Q: What does r2SCAN give for MgFeIr4Ga2 (001) [#123] (outermost layer 2 Ir, subsurface FeGa)?
A: The work function is 4.8 eV.